| Compound | Symmetry | Functional | Mean ε2 of the transitions between bands from 800 to 2500 nm | Mean absorption of a small sphere in water from 700 to 1350 nm [μm² per μm³] | Mean absorption of a small sphere in water from 400 to 700 nm [μm² per μm³] |
|---|---|---|---|---|---|
| YMg2Pd5 | No. 139 | DFT (r2SCAN) | 31.9 | 7.2 | 15.8 |
| Ac2Hg5 | No. 63 | DFT (r2SCAN) | 49.5 | 4.5 | 18.4 |
| ScIrGe | No. 62 | DFT (r2SCAN) | 20.0 | 3.9 | 10.6 |
| Mg6AgIn3 | P21/m | r²SCAN+rVV10 | 57.5 | 1.91 | 6.3 |
| BaNb7O9 | P4/mmm | DFT (r2SCAN) | 17.9 | 6.2 | 18.6 |
| TbScGe | No. 139 | DFT (r2SCAN) | 15.2 | 4.7 | 16.5 |
| CaAu6Bi2 | No. 156 | r²SCAN+rVV10 | 41.2 | 3.9 | 12.2 |
| Heusler ScAu2Al | - | DFT (r2SCAN) | 26.1 | 4.5 | 22.9 |